Computed values

pristine ruthenium (0001) substrate, surface Ru atom (bonded to 9 Ru, and to C of the adsorbate; level with the adsorbate-free surface's top heavy atom; one of 2 alike) beside intact adsorbed hexafluorobutadiene, θ = 0.99 nm⁻² / r²SCAN+rVV10 / minimum bond distance r_min(Ru–Ru) 2.59 Å / longest Ru–Ru bond 2.75 Å / Ru–C bond length to the adsorbate 2.15 Å